DFT results

tetragonal NiSiBr₆ in P4/mmm, tetragonal; LDA+U (remark: doubtful); total magnetic moment per atom: 0.21 μ_B/atom
monoclinic Nb₂TiVO₈ (niobium titanium vanadium oxide) in Cm, monoclinic, +0.75% uniaxial strain parallel to [001]; DFT-LDA; total magnetic moment per atom: 0.19 μ_B/atom
tetragonal LiReSbBi in I4/mmm, tetragonal; GGA-PBE (remark: doubtful); total magnetic moment per atom: 0.06 μ_B/atom
Mn4SeTe3 in Pmm2, +3.6% shear strain between [100] and [001]; vdW-DF-cx; total magnetic moment per atom: 0.00 μ_B/atom
Ni2GeO4 in Fd-3m, +0.75% biaxial strain in the (001) plane; PBEsol0; total magnetic moment per atom: 0.57 μ_B/atom
cubic manganese monotelluride in Fm3̄m, cubic; GGA-PBE (remark: not the ground state); total magnetic moment per atom: 2.21 μ_B/atom
rhombohedral TiBiMn₂O₆ (titanium bismuth manganese oxide) in R3, rhombohedral; revPBE; total magnetic moment per atom: 0.10 μ_B/atom
L12 Ni₃Pt in Pm3̄m, cubic; WC; total magnetic moment per atom: 0.60 μ_B/atom [experiment: saturation moment per atom = 0.38 μB (Cu3Au type (L1_2), ordered, annealed, ordered; extrapolated to 0 K)]
orthorhombic CaMnBiBr (calcium manganese bismuth bromide) in Pmm2, orthorhombic; r²SCAN (remark: not the ground state); total magnetic moment per atom: 1.25 μ_B/atom
LiCrTiO4 in Imma; r²SCAN; total magnetic moment per atom: 0.00 μ_B/atom
tetragonal TiCrCN in P4/mmm, tetragonal, -2% uniaxial strain parallel to [100]; DFT-LDA (remark: not the ground state); total magnetic moment per atom: 0.33 μ_B/atom
monoclinic intermetallic SrCrGa₃ in P2₁/m, monoclinic; GGA-PBE; total magnetic moment per atom: 0.00 μ_B/atom